Pb6HfO8 (No. 225) | r2SCAN+rVV10 | formation energy per atom -1.58 eV/atom